Simulation summary

r2SCAN meta-GGA predicts that TaIrCoAl [R3m] (-1% biaxial strain in the (110) plane) has a volume per atom of 14.1 Å^3/atom.
DFT (PBEsol) gives K2 P1 Rb1 [Fm-3m] a volume per atom of 31.3 Å^3/atom.